Ca₂Mg₄AsN₃ (Cm), neutral vacant As site, cell size N_atoms = 50 / HSEsol / calculated widest gap in the density of states around EF 0.638 eV / calculated electronic gap between occupied and empty levels 0.331 eV / net spin magnetic moment per cell 1 μ_B / largest local magnetic moment (spin contribution) 0.041 μ_B